When La8GeAs5 (space group I-4) is calculated with r2SCAN+rVV10, the net magnetic moment is 0.00 μB/atom.
When orthorhombic Fe2BaSe3 (space group #26) is calculated with r2SCAN+rVV10, the net magnetic moment is 0.00 μB/atom.
When cubic PaNiBa2O6 (space group #225) is calculated with r2SCAN+U, the net magnetic moment is 0.10 μB/atom.
When orthorhombic Cr5WV6 (space group #65) is calculated with r²SCAN, the net magnetic moment is 0.24 μB/atom.
When Ni2FePdO6 (space group R3) is calculated with r2SCAN+U, the net magnetic moment is 0.20 μB/atom.
We ran r²SCAN on Y6Au2Se (space group P21/c) and found that its net magnetic moment is 0.16 μB/atom.
When triclinic Ti2MgSi4O12 (space group #1) is calculated with r2SCAN+U, the net magnetic moment is 0.00 μB/atom.
When Mn17Si2C4 (space group P21/m) is calculated with r²SCAN, the net magnetic moment is 0.00 μB/atom.
We ran r²SCAN on orthorhombic Fe5Ti (space group #65) and found that its net magnetic moment is 1.74 μB/atom.
We ran r²SCAN on Sr3Rh2 (space group Cmmm) and found that its net magnetic moment is 0.12 μB/atom.
When tetragonal RuCoZr2 (space group #123) is calculated with r²SCAN, the net magnetic moment is 0.28 μB/atom.
When CeCu2In (space group Fm-3m) is calculated with r²SCAN, the net magnetic moment is 0.22 μB/atom.
We ran r²SCAN on monoclinic V4PbSe8 (space group #12) and found that its net magnetic moment is 0.46 μB/atom.
When CsPu2F6 (space group C2/m) is calculated with r²SCAN, the net magnetic moment is 1.22 μB/atom.
We ran r2SCAN+U on monoclinic CaV3O13P3 (space group #4) and found that its net magnetic moment is 0.30 μB/atom.
When EuMnTeO6 (space group P312) is calculated with r2SCAN+U, the net magnetic moment is 1.11 μB/atom.
We ran r²SCAN on orthorhombic In3La4Ge (space group #25) and found that its net magnetic moment is 0.00 μB/atom.
When monoclinic OsK2CsBr8 (space group #10) is calculated with r2SCAN+rVV10, the net magnetic moment is 0.02 μB/atom.
We ran r²SCAN on tetragonal AlFeCuSe4 (space group #91) and found that its net magnetic moment is 0.00 μB/atom.
When monoclinic CuAgF3 (space group #15) is calculated with r2SCAN+U, the net magnetic moment is 0.00 μB/atom.
When monoclinic Cu3Ba2F10 (space group #12) is calculated with r2SCAN+U, the net magnetic moment is 0.00 μB/atom.
We ran r2SCAN+rVV10 on tetragonal Bi2Gd2Cs2S (space group #139) and found that its net magnetic moment is 2.00 μB/atom.
When trigonal GdLa2O3 (space group #164) is calculated with r²SCAN, the net magnetic moment is 0.00 μB/atom.
We ran r2SCAN+rVV10 on monoclinic InO2F4 (space group #12) and found that its net magnetic moment is 0.00 μB/atom.